Hf2WSi2Ge (Cmmm)
functional: DFT-HSE06
average DOS within approximately ±0.2 eV of the Fermi level: 0.470 states/eV per atom

Pt2SnHfSe8 (P2/m), under biaxial strain of -1.5% in the (001) plane
functional: rev-vdW-DF2
ΔE vs. the undeformed cell: 4.309 meV per atom
⟨σ∥⟩ (tension positive): -1.932 GPa